TaNb5S6 (P-31m), +3% biaxial strain in the (0001) plane by HSE06 hybrid DFT (remark: without LO-TO splitting) => highest zone-center phonon frequency 379 cm-1
K3RbBeSb2 (R3m) by DFT (PBEsol) => elastic constant C33 36.67 GPa, elastic constant C44 3.31 GPa, Poisson's ratio (Hill average) 0.310, longitudinal speed of sound in a polycrystal 2.852 km/s, transverse speed of sound in a polycrystal 1.497 km/s, elastic Debye temperature 145.4 K
strontium hexafluorotitanate (Fm-3m) by PET-MAD-S 1.6 (machine-learned potential) => lowest optical phonon at the zone centre (negative if imaginary) -28.68 cm⁻¹
Ge3S5Te (P31m) by r²SCAN+rVV10 => hole mass (harmonic mean over directions) 0.546 m_e
Ni2VPO7 (Cm) by DFT (PBEsol) => shear modulus (Hill average) 58.59 GPa, Young's modulus (Hill average) 154.3 GPa, largest spin moment on one atom 1.543 μB, Poisson's ratio (Hill average) 0.317, longitudinal speed of sound in a polycrystal 7.088 km/s, transverse speed of sound in a polycrystal 3.670 km/s
Sc2In2Y3N7 (R3m) by r2SCAN meta-GGA => hole mass (harmonic mean over directions) 0.627 m_e
FeGa2Si (P6_3/mmc), -1.2% (0001) biaxial strain by PET-OMat-S (machine-learned potential) => volume 13.6 Å³/atom
InHBr (Immm) by GAM => volume 33.1 Å³/atom